crystal; symmetry; case; functional; remark; result; measured
monoclinic Hf2Sn3Se10; C2/m, No. 12; -; rVV10; -; DOS near EF (about ±0.4 eV) 0.355 states/eV per atom; -
Hf2AsP; R3m; Zr substituting for Hf (site 2 of 2), 1 in 26; PET-OMat-S (machine-learned potential); -; substitution energy E_sub -0.3 eV; -
orthorhombic NbCuSn (010); Pnma, No. 62; 7.8 Å thin film; BLYP; -; DOS near EF (about ±0.2 eV) 0.576 states/eV per atom; -
monoclinic Sc3TaNb2C6; C2/m, No. 12; -; PET-MAD-S 1.6 (machine-learned potential); without LO-TO splitting; maximum zone-center phonon frequency (no LO-TO splitting) 680 cm^-1; -
tetragonal FeRhNi2 (100); I4/mmm, No. 139; 7.1 Å thin film; r2SCAN; -; E_surf 2.5 J m⁻²; -
trigonal Sc7Hf2; P-31m, No. 162; -; HSE06; -; DOS near EF (about ±0.4 eV) 1.118 states/eV per atom; -
c-boron nitride; -; cobalt dopant on a boron site (Co_B), doped with 12.5% cobalt; r²SCAN+rVV10; -; "calculated largest energy gap near the Fermi level 1.713 eV; calculated energy of the lowest unoccupied state relative to the highest occupied state 0.000 eV"; undoped BN (zincblende, F-43m): band gap = 6.4 eV (300 K)
alpha-cristobalite GeO2; P41212; Sn substituting for Ge, 1 in 8; PBEsol; -; substitution energy E_sub 1.0 eV; -
Ti2InN MAX phase; -; iron dopant on a titanium site (Fe_Ti), site fraction 1/16; r2SCAN; -; "a-axis lattice constant 3.083 Å; unit cell dimension c 13.90 Å; ⟨dNN⟩ (dopant site, 3-fold coordination) 2.140 Å; atomic volume change ΔΩ/Ω0 -0.010 %"; -
monoclinic lanthanum diarsenide (LaAs2); P2_1/c, No. 14; (010) surface, 3.4 Å thin film; rev-vdW-DF2; doubtful: it includes the strain energy of another functional's geometry; E_surf 0.9 J m⁻²; -
tetragonal Ti3TaCoAl5 (110); P4mm, No. 99; 4.0 Å thin film; HSE06; -; workfunction 4.0 eV; -
trigonal CeTi2O6 (10-11); P-31m, No. 162; 13.0 Å thin film; r2SCAN; -; E_vac − E_VBM 7.3 eV; -
tetragonal TiAu4; I4/m, No. 87; -; PBEsol; doubtful: the average over energy may be far from the value at the Fermi level itself, and can even change the other way; DOS near EF (about ±0.4 eV) 0.745 states/eV per atom; -
Cr4Al; I4/m; (110) surface, 13.6 Å film; rMGGAC; -; workfunction 3.9 eV; -
NaCl-type lanthanum monoselenide; -; -; rev-vdW-DF2; -; DOS near EF (about ±0.4 eV) 0.598 states/eV per atom; -
orthorhombic distrontium stannate (Sr2SnO4); Cmce, No. 64; gallium dopant on a tin site (Ga_Sn), site fraction 1/4; r2SCAN; -; "net magnetic moment of the simulation cell (spin only) 1 Bohr magnetons; maximum local spin moment 0.221 Bohr magnetons"; -
monoclinic LaLu5Nb2O14; C2/m, No. 12; -; HSE06; -; calculated energy band gap 4.4 eV; -
triclinic Zr2SO3I4; P1, No. 1; -; r²SCAN+D3(BJ); -; calculated energy band gap 2.4 eV; -
monoclinic Ta2Nb5; C2/m, No. 12; neutral niobium on the tantalum site (Nb_Ta), cell size N_atoms = 28; HSE06; -; DOS near EF (about ±0.4 eV) 1.108 states/eV per atom; -
Zr2NbRh; P4/mmm; -; PBEsol; -; ΔHf -0.4 eV per atom; -
monoclinic Tl3In2I5; C2/m, No. 12; -; PBEsol; -; "arithmetic mean of the Voigt and Reuss shear moduli 7.30 GPa; E_VRH 19.29 GPa; Voigt-Reuss-Hill Poisson ratio ν_VRH 0.321; isotropic aggregate VP 2.131 km s⁻¹; speed of sound (shear waves, polycrystal) 1.094 km s⁻¹"; -
triclinic SnSi5C2Ge4; P1, No. 1; -; r2SCAN; -; DOS near EF (about ±0.4 eV) 0.166 states/eV per atom; -
Cu2GaAlS4; I-42m; Zn substituting for Cu, 25% Zn; r²SCAN-L; -; "calculated largest energy gap near the Fermi level 0.642 eV; calculated energy of the lowest unoccupied state relative to the highest occupied state 0.000 eV"; -
orthorhombic Ru2NiPtAl4; Cmmm, No. 65; -; r2SCAN; -; calculated energy band gap 0.0 eV; -
triclinic Pb4Cd2Sn2AsTe7; P1, No. 1; pair in the close arrangement; TM; -; calculated energy of the lowest unoccupied state relative to the highest occupied state 0.000 eV; -
triclinic silicon(IV) oxide (SiO2); P1, No. 1; neutral oxygen monovacancy (V_O) (site 2 of 8), 24-atom cell, O-rich growth conditions; HSE06; doubtful: it includes the strain energy of another functional's geometry; E_form 5.8 eV; -
monoclinic NdP5 (001); P2_1/m, No. 11; 10.4 Å thin film; PBEsol; doubtful: the result may owe much to the strain of another method's geometry; workfunction 4.4 eV; -
MgCd2Y3Cu3; Amm2; -; r2SCAN; -; mean separation ⟨d⟩ between cadmium and its 12 closest neighbors 3.086 Å; -
cubic NaHgPbSb; F-43m, No. 216; selenium dopant on an antimony site (Se_Sb), site fraction 1/8; PET-OMAD-S (machine-learned potential); -; substitution energy E_sub -0.9 eV; -
monoclinic Sn3GeSi6; Cm, No. 8; bismuth dopant on a silicon site (Bi_Si) (site 3 of 6), site fraction 1/18; r2SCAN; doubtful; "net magnetic moment of the simulation cell (spin only) 0.375 Bohr magnetons; maximum local spin moment 0.044 Bohr magnetons"; -
monoclinic Co4PtNi8 (100); C2/m, No. 12; 7.8 Å thin film; r2SCAN; -; workfunction 4.4 eV; -
orthorhombic Ca2GeS4 (001); Fddd, No. 70; 11.3 Å thin film; TM; -; E_vac − E_CBM 3.8 eV; -